First-principles data

Calculations on W2S3Se [P3m1] with PBE+D3(BJ) yield a mean atomic volume of 18.0 Å³/atom.